Calculated properties

With HSE06@PBE, we obtain for La2O6W (space group I-42m) (under biaxial strain of +2% in the (001) plane) a theoretical Eg of 5.8 eV.
With GGA-PBEsol, we obtain for BaO6PbZr2 (space group Amm2) (under biaxial strain of +1.5% in the (001) plane) a theoretical Eg of 3.2 eV.